Computed values

| Crystal | Symmetry | Functional | Remark | Result | measured |
|---|---|---|---|---|---|
| tetragonal ZnF2 (101)/orthorhombic As2SO6 (001) stack | - | r2SCAN+rVV10 with HSE06 band edges | - | valence-band offset (ZnF2 minus As2SO6) -1.09 eV; conduction-band offset (ZnF2 minus As2SO6) -0.653 eV | - |
| cubic Rh (100) deposited on cubic Cu3TaTe4 (100) | - | r2SCAN+rVV10 with HSE06 band edges | this method failed a lab check: a barrier's change between two metals on one substrate | n-type SBH 0.753 eV; p-type SBH 0.880 eV | - |
| O3ScY | R-3 | DD-RSH-CAM with spin-orbit coupling | - | theoretical DD-RSH-CAM Eg(min. direct) − Eg(fundamental) 0.05 eV | - |
| cubic Al (100) deposited on hexagonal GaN (10-10) | - | r2SCAN+rVV10 with HSE06 band edges | this method failed a lab check: a barrier's change between two metals on one substrate | n-type SBH 0.945 eV; p-type SBH 2.25 eV | Al on GaN: Schottky barrier for electrons 0.8 eV (chemically cleaned, air-exposed surface, SXPS), Schottky barrier for holes 2.5 eV (chemically cleaned, air-exposed surface, SXPS) |